Calculated properties

We ran HSE06@PBE on Y2O3 [R-3c] and found that its calculated largest eigenvalue gap in the neighborhood of the Fermi level is 6.129 eV and its calculated occupied-unoccupied gap is 6.129 eV. When Y2O3 (Ia-3) is measured, the band gap is 5.6 eV (approximate value).